Computed values

According to PBE0-D3(BJ)/SMD//B3LYP-D4, the wet-etch step in which aqueous H3O⁺ hydrolyzes the Si-C bond of a Si(OH)2F-CH2SiH3 cluster representing SiC or SiCO (explicit solvation by 3 extra waters, 1 molar etchant, direct channel, not via an adduct) (remark: this method missed its lab check; probably too high, as the hydronium must stay beside the bond) has an effective activation Gibbs energy at 25 °C (maximum rise above the lowest preceding minimum, reactants included) of 169.2 kJ mol⁻¹ and a log10 of the reaction rate per bond in 1/s from the Eyring equation at 25 °C with 1 M etchant of -16.9.

According to LC-ωPBE-D3(BJ)/SMD//B3LYP-D4, the aqueous reaction in which the HO2⁻ anion oxidizes the germanium–silicon bond of the SiGe model cluster GeH(SiH3)(OH)-SiH3 (1 M etchant, 3 extra explicit solvent waters, competing path to the lowest found, oxidation in multiple steps) (remark: this method missed its lab check; the vibrations don't confirm a saddle; ωB97M-V's barriers for Ge and SiGe are far above those from measured etch rates) has an effective activation Gibbs energy at 25 °C (maximum rise above the lowest preceding minimum, reactants included) of 67.7 kJ mol⁻¹.

At the PBE0-D3(BJ)/SMD//B3LYP-D4 level, the aqueous HF/acetic acid etch step that breaks the Si-O bond of the SiO2 model cluster Si(OSiH3)(OH)2-OSiH3 (extra explicit H2O: 3, etchant: 1 mol/L, preassociated, mechanism: associative) (remark: this method missed its lab check) shows an effective activation Gibbs energy at 25 °C (maximum rise above the lowest preceding minimum, reactants included) of 56.5 kJ mol⁻¹ and a log10 k (Eyring, per bond, k in s⁻¹, 25 °C, 1 M preassociated etchant) of 2.9.

According to DLPNO-CCSD(T)/CBS//B3LYP-D4 plus ωB97M-V/SMD solvation, the aqueous cleavage of the Si-Si bond of Si(SiH3)2(OH)-SiH3 (a cluster model of silicon) by water (2 further explicit waters, in pure water, direct path with no adduct) (remark: this method missed its lab check) has an effective activation Gibbs energy at 25 °C (maximum rise above the lowest preceding minimum, reactants included) of 136.9 kJ mol⁻¹ and a log10 of the Eyring rate constant per bond (s⁻¹) in pure water at 25 °C of -11.2.

At the ωB97M-V/SMD//B3LYP-D4 level, the aqueous cleavage of the Si-H bond of Si(NH2)3-H (a cluster model of hydrogen-rich nitride or polysilazane) by OH⁻ (microsolvated by 3 extra waters, 1 mol/L etchant, associative route, not the most favorable path found) (remark: this method missed its lab check) shows an effective activation Gibbs energy at 25 °C (maximum rise above the lowest preceding minimum, reactants included) of 63.8 kJ mol⁻¹.

According to ωB97M-V/SMD//B3LYP-D4, aqueous-phase Si–H bond breaking induced by OH⁻ in the Si(GeH3)2(SiH3)–H cluster representing SiGe (microsolvated by 3 extra waters, 1 mol/L etchant, associative route, not the most favorable path found) (remark: this method missed its lab check) has an effective activation Gibbs energy at 25 °C (maximum rise above the lowest preceding minimum, reactants included) of 81.6 kJ mol⁻¹.

At the LC-ωPBE-D3(BJ)/SMD//B3LYP-D4 level, the Si–N bond-breaking reaction of Si(NH2)2F-NHSiH3 (a cluster representing silicon nitride) with HF and HCl in water (extra explicit H2O: 3, etchant: 1 mol/L, preassociated, mechanism: associative) (remark: this method missed its lab check; probably overstates the barrier, as another protonated group would leave first; ωB97M-V's Si-N barriers are far below those from measured etch rates) shows an effective activation Gibbs energy at 25 °C (maximum rise above the lowest preceding minimum, reactants included) of 39.0 kJ mol⁻¹ and a log10 k (Eyring, per bond, k in s⁻¹, 25 °C, 1 M preassociated etchant) of 6.0.

At the r2SCAN-D4/SMD//B3LYP-D4 level, the aqueous cleavage of the Ge-O bond of Ge(GeH3)3-OGeH3 (a cluster model of germanium's native oxide) by water (3 further explicit waters, in pure water, direct path with no adduct) (remark: this method missed its lab check) shows an effective activation Gibbs energy at 25 °C (maximum rise above the lowest preceding minimum, reactants included) of 92.4 kJ mol⁻¹ and a log10 of the Eyring rate constant per bond (s⁻¹) in pure water at 25 °C of -3.4.

According to ωB97M-V/SMD//B3LYP-D4, the aqueous cleavage of the Si-O bond of Si(OH)2F-OSi(OH)3 (a cluster model of SiO2) by water (helped by acetic acid) (3 added explicit waters, c(etchant) = 1 mol/L, along the associative path) (remark: this method missed its lab check) has an effective activation Gibbs energy at 25 °C (maximum rise above the lowest preceding minimum, reactants included) of 55.3 kJ mol⁻¹, a log10 of the reaction rate per bond in 1/s from the Eyring equation at 25 °C with 1 M etchant of 3.1 and a log k_2 (Eyring, per bond, k_2 in M⁻¹ s⁻¹, 25 °C, infinite dilution) of 3.2.

According to ωB97M-V/C-PCM//B3LYP-D4, the aqueous cleavage of the Ge-Si bond of GeH-Si at a corner of a ten-atom cage cut from silicon and capped with H, as on a (111) face, with Si elsewhere (a cluster model of SiGe) by HF2⁻ (explicit solvation by 3 extra waters, 1 molar etchant, direct channel, not via an adduct) (remark: this method missed its lab check; ωB97M-V's barriers for Ge and SiGe are far above those from measured etch rates) has an effective activation Gibbs energy at 25 °C (maximum rise above the lowest preceding minimum, reactants included) of 177.0 kJ mol⁻¹ and a log10 of the reaction rate per bond in 1/s from the Eyring equation at 25 °C with 1 M etchant of -18.2.

According to ωB97M-V/C-PCM//B3LYP-D4, the oxidation of the In–P bond in the InP cluster model In(OH)2(H2O)-PH2 by H2O2 in aqueous solution (1 M etchant, +3 explicit H2O, multi-step oxidation) (remark: this method missed its lab check; probably too high, as this functional overestimates saddles with a long O-O bond; the metal has fewer neighbors than in many solids, so may react far more easily than its film; the metal may hold too few waters; ωB97M-V's barriers on metals are below measured ones) has an effective activation Gibbs energy at 25 °C (maximum rise above the lowest preceding minimum, reactants included) of 135.1 kJ mol⁻¹ and a log10 of the reaction rate per bond in 1/s from the Eyring equation at 25 °C with 1 M etchant of -10.9.

At the ωB97M-V/SMD//B3LYP-D4 level, the hydrolytic scission of the Si–N linkage of Si(NHSiH3)3-NH2, a molecular model of silicon nitride, facilitated by 1,2-diaminoethane in aqueous medium (3 added explicit waters, c(etchant) = 1 mol/L, along the associative path) (remark: this method missed its lab check; ωB97M-V's Si-N barriers are far below those from measured etch rates) shows an effective activation Gibbs energy at 25 °C (maximum rise above the lowest preceding minimum, reactants included) of 63.8 kJ mol⁻¹, a log10 of the reaction rate per bond in 1/s from the Eyring equation at 25 °C with 1 M etchant of 1.6 and a log k_2 (Eyring, per bond, k_2 in M⁻¹ s⁻¹, 25 °C, infinite dilution) of 1.6.

According to PBE0-D3(BJ)/SMD//B3LYP-D4, the aqueous cleavage of the Si-O bond of Si(OH)2-O in the ring Si(OH)2O(Si(OH)2O) (a cluster model of strained SiO2) by water (model with 3 extra explicit waters, reacting associatively in pure water) (remark: this method missed its lab check) has an effective activation Gibbs energy at 25 °C (maximum rise above the lowest preceding minimum, reactants included) of 19.9 kJ mol⁻¹ and a log10 of the Eyring rate constant per bond (s⁻¹) in pure water at 25 °C of 9.3.

According to LC-ωPBE-D3(BJ)/SMD//B3LYP-D4, the aqueous oxidation of the Si-H bond of SiH2(SiH3)-H (a cluster model of silicon) by H2O2 (3 further explicit waters, etchant at 1 mol/L, one-step oxidation) (remark: this method missed its lab check) has an effective activation Gibbs energy at 25 °C (maximum rise above the lowest preceding minimum, reactants included) of 164.0 kJ mol⁻¹ and a log10 of the reaction rate per bond in 1/s from the Eyring equation at 25 °C with 1 M etchant of -15.9.

At the DLPNO-CCSD(T)/CBS//B3LYP-D4 plus ωB97M-V/SMD solvation level, Si–O bond cleavage in the silicon oxynitride cluster model Si(NH2)(OH)2-OSiH3 by F⁻ in aqueous solution (3 added explicit waters, c(etchant) = 1 mol/L, along the associative path) (remark: this method missed its lab check) shows an effective activation Gibbs energy at 25 °C (maximum rise above the lowest preceding minimum, reactants included) of 64.1 kJ mol⁻¹ and a log10 of the reaction rate per bond in 1/s from the Eyring equation at 25 °C with 1 M etchant of 1.6.

According to LC-ωPBE-D3(BJ)/SMD//B3LYP-D4, the aqueous cleavage of the Al-Sb bond of Al(OH)2(H2O)-SbH2 (a cluster model of AlSb) by acid hydrolysis with H3O⁺ (3 further explicit waters, etchant at 1 mol/L, hydrolysis) (remark: this method missed its lab check; the metal has fewer neighbors than in many solids, so may react far more easily than its film; the metal may hold too few waters; ωB97M-V's barriers on metals are below measured ones) has an effective activation Gibbs energy at 25 °C (maximum rise above the lowest preceding minimum, reactants included) of 45.1 kJ mol⁻¹ and a log10 of the reaction rate per bond in 1/s from the Eyring equation at 25 °C with 1 M etchant of 4.9.

According to LC-ωPBE-D3(BJ)/SMD//B3LYP-D4, the reaction Ge(SiH3)2F-H + F⁻ (Ge-H cleavage, aqueous, SiGe cluster model) (3 added explicit waters, c(etchant) = 1 mol/L, along the associative path) (remark: this method missed its lab check; ωB97M-V's barriers for Ge and SiGe are far above those from measured etch rates) has an effective activation Gibbs energy at 25 °C (maximum rise above the lowest preceding minimum, reactants included) of 155.9 kJ mol⁻¹ and a log10 of the reaction rate per bond in 1/s from the Eyring equation at 25 °C with 1 M etchant of -14.5.

At the PBE0-D3(BJ)/SMD//B3LYP-D4 level, the aqueous cleavage of the Si-Cl bond of SiCl(OH)2-Cl by HF (3 further explicit waters, etchant at 1 mol/L, an alternative to the lowest path found, direct path with no adduct) (remark: this method missed its lab check) shows an effective activation Gibbs energy at 25 °C (maximum rise above the lowest preceding minimum, reactants included) of 54.5 kJ mol⁻¹.

According to ωB97M-V/C-PCM//B3LYP-D4, the reaction in water in which the HO2⁻ anion oxidizes the Ge–H bond of GeF3-H (1 M etchant, +3 explicit H2O, multi-step oxidation) (remark: this method missed its lab check; probably too high, as this functional overestimates saddles with a long O-O bond; ωB97M-V's barriers for Ge and SiGe are far above those from measured etch rates) has a Δ‡G at 25 °C (greatest increase from the reactants or any preceding local minimum, counting those off the path) of 114.6 kJ mol⁻¹ and a log10 of the reaction rate per bond in 1/s from the Eyring equation at 25 °C with 1 M etchant of -7.3.

At the ωB97M-V/C-PCM//B3LYP-D4 level, the aqueous-phase reaction in which HO2⁻ oxidizes the Ge-Ge bond of the germanium model cluster GeH(GeH3)(OH)-GeH3 (extra explicit H2O: 3, etchant: 1 mol/L, mechanism: one-step oxidation) (remark: this method missed its lab check; ωB97M-V's barriers for Ge and SiGe are far above those from measured etch rates) shows an effective activation Gibbs energy at 25 °C (maximum rise above the lowest preceding minimum, reactants included) of 67.4 kJ mol⁻¹ and a log10 of the reaction rate per bond in 1/s from the Eyring equation at 25 °C with 1 M etchant of 1.0.

At the ωB97M-V/C-PCM//B3LYP-D4 level, the aqueous Si(OH)2F-OSiH3 + H2F3⁻ reaction (Si–O cleavage, SiO2 cluster model) (3 added explicit waters, c(etchant) = 1 mol/L, along the associative path) (remark: this method missed its lab check) shows an effective activation Gibbs energy at 25 °C (maximum rise above the lowest preceding minimum, reactants included) of 41.3 kJ mol⁻¹ and a log10 of the reaction rate per bond in 1/s from the Eyring equation at 25 °C with 1 M etchant of 5.6.

According to r2SCAN-D4/SMD//B3LYP-D4, the aqueous cleavage of the Si-Si bond of SiH2(OH)-SiH2SiH3 (a cluster model of silicon) by water (3 further explicit waters, in pure water, direct path with no adduct) (remark: this method missed its lab check) has an effective activation Gibbs energy at 25 °C (maximum rise above the lowest preceding minimum, reactants included) of 89.2 kJ mol⁻¹ and a log10 of the Eyring rate constant per bond (s⁻¹) in pure water at 25 °C of -2.8.

According to ωB97M-V/SMD//B3LYP-D4, the aqueous cleavage of the Si-O bond of Si(OH)-O at a corner of the cage Si4O6, whose other corners bear H (a cluster model of SiO2) by OH⁻ (microsolvated by 3 extra waters, 1 mol/L etchant, associative route, not the most favorable path found) (remark: this method missed its lab check) has an effective activation Gibbs energy at 25 °C (maximum rise above the lowest preceding minimum, reactants included) of 67.8 kJ mol⁻¹.

At the LC-ωPBE-D3(BJ)/SMD//B3LYP-D4 level, the H3O⁺-promoted hydrolysis of the Si–N bond of the Si3N4 model cluster SiF3-NHSiH3 in water (3 added explicit waters, c(etchant) = 1 mol/L, along the associative path) (remark: this method missed its lab check; probably too high, as the hydronium must stay beside the bond; ωB97M-V's Si-N barriers are far below those from measured etch rates) shows an effective activation Gibbs energy at 25 °C (maximum rise above the lowest preceding minimum, reactants included) of 55.9 kJ mol⁻¹ and a log10 of the reaction rate per bond in 1/s from the Eyring equation at 25 °C with 1 M etchant of 3.0.

At the r2SCAN-D4/SMD//B3LYP-D4 level, the Si–N bond-breaking reaction between OH⁻ and Si(OH)2-NH in the Si3N4 model ring Si(OH)2NH(SiH2NH) under aqueous conditions (3 added explicit waters, c(etchant) = 1 mol/L, along the associative path) (remark: this method missed its lab check; ωB97M-V's Si-N barriers are far below those from measured etch rates) shows an effective activation Gibbs energy at 25 °C (maximum rise above the lowest preceding minimum, reactants included) of 41.2 kJ mol⁻¹ and a log10 of the reaction rate per bond in 1/s from the Eyring equation at 25 °C with 1 M etchant of 5.6.

According to LC-ωPBE-D3(BJ)/SMD//B3LYP-D4, Sn–O bond cleavage in Sn(OH)3-OSn(OH)3 (a cluster model of SnO2) by HF in aqueous solution (1 further explicit water, etchant at 1 mol/L, a path on which the metal first binds the new group) (remark: this method missed its lab check; the metal has fewer neighbors than in many solids, so may react far more easily than its film; the metal may hold too few waters; ωB97M-V's barriers on metals are below measured ones; forms with a further bridge, which can be much lower, were left out) has an effective activation Gibbs energy at 25 °C (maximum rise above the lowest preceding minimum, reactants included) of 54.4 kJ mol⁻¹ and a log10 of the reaction rate per bond in 1/s from the Eyring equation at 25 °C with 1 M etchant of 3.3.

At the ωB97M-V/C-PCM//B3LYP-D4 level, the HF pathway for Si–N cleavage of the SiO_xN_y model cluster Si(OSiH3)2(OH)-NHSiH3 in water (microsolvated by 3 extra waters, 1 mol/L etchant, associative route, not the most favorable path found) (remark: this method missed its lab check; ωB97M-V's Si-N barriers are far below those from measured etch rates) shows an effective activation Gibbs energy at 25 °C (maximum rise above the lowest preceding minimum, reactants included) of 62.6 kJ mol⁻¹.

According to ωB97M-V/SMD//B3LYP-D4, the aqueous cleavage of the Ge-O bond of Ge(OH)3-OGe(OH)3 (a cluster model of GeO2) by H2PO4⁻ (3 further explicit waters, etchant at 1 mol/L, associative path) (remark: this method missed its lab check) has an effective activation Gibbs energy at 25 °C (maximum rise above the lowest preceding minimum, reactants included) of 36.3 kJ mol⁻¹, a log10 of the reaction rate per bond in 1/s from the Eyring equation at 25 °C with 1 M etchant of 6.4 and a log k_2 (Eyring, per bond, k_2 in M⁻¹ s⁻¹, 25 °C, infinite dilution) of 8.7.

At the ωB97M-V/C-PCM//B3LYP-D4 level, the aqueous cleavage of the Si-N bond of Si(NH2)2F-NH2 (a cluster model of silicon nitride) by H3PO4 (3 further explicit waters, etchant at 1 mol/L, associative path) (remark: this method missed its lab check; ωB97M-V's Si-N barriers are far below those from measured etch rates) shows an effective activation Gibbs energy at 25 °C (maximum rise above the lowest preceding minimum, reactants included) of 35.3 kJ mol⁻¹ and a log10 of the reaction rate per bond in 1/s from the Eyring equation at 25 °C with 1 M etchant of 6.6.

According to ωB97M-V/SMD//B3LYP-D4, the aqueous cleavage of the In-As bond of In(OH)2(H2O)-AsH2 (a cluster model of InAs) by water (helped by NH3) (3 further explicit waters, etchant at 1 mol/L, a path on which the metal first binds the new group) (remark: this method missed its lab check; the metal has fewer neighbors than in many solids, so may react far more easily than its film; the metal may hold too few waters; ωB97M-V's barriers on metals are below measured ones) has an effective activation Gibbs energy at 25 °C (maximum rise above the lowest preceding minimum, reactants included) of 110.9 kJ mol⁻¹ and a log10 of the reaction rate per bond in 1/s from the Eyring equation at 25 °C with 1 M etchant of -6.6.

At the r2SCAN-D4/SMD//B3LYP-D4 level, aqueous acid attack by H3O⁺ on cluster-modeled SiO2 (Si(OH)2F-OSiH3) with hydrolytic Si-O bond rupture (1 further explicit water, etchant at 1 mol/L, associative path) (remark: this method missed its lab check; a structure keeps a stray imaginary mode; with so few waters the separated reactants lie too high, so the etchant seems too reactive) shows an effective activation Gibbs energy at 25 °C (maximum rise above the lowest preceding minimum, reactants included) of 82.9 kJ mol⁻¹ and a log10 of the reaction rate per bond in 1/s from the Eyring equation at 25 °C with 1 M etchant of -1.7.

According to PBE0-D3(BJ)/SMD//B3LYP-D4, In–O bond cleavage in In(OH)2(H2O)-OIn(OH)2(H2O) (a cluster model of In2O3) by aqueous NH2OH attacking through its O atom (1 M etchant, 3 more waters treated explicitly, bond from the metal to the incoming group forms first) (remark: this method missed its lab check; the metal has fewer neighbors than in many solids, so may react far more easily than its film; the metal may hold too few waters; ωB97M-V's barriers on metals are below measured ones; forms with a further bridge, which can be much lower, were left out) has a Δ‡G at 25 °C (greatest increase from the reactants or any preceding local minimum, counting those off the path) of 46.3 kJ mol⁻¹ and a log10 of the reaction rate per bond in 1/s from the Eyring equation at 25 °C with 1 M etchant of 4.7.